Simulation summary

free-standing La2O3 (0001) thin film of 6 cation layers (hexagonal, P-3m1), indexed on a 3.9 × 3.9 × 6.1 Å cell, 2×2 cell, bare, doped with 1 Hf for La and 1 N for O per 53 Å² cell, dopants in the outermost cation layer; LDA on r2SCAN+rVV10 geometries (remark: not checked against measurements; includes a lasting rearrangement of the host); solution energy (taking up monoclinic HfO2 and NH3 and giving off hexagonal La2O3 and H2O): 2.843 eV per Hf; doping-induced shift of the dopant-side vacuum level relative to the far-side vacuum level: -0.42 eV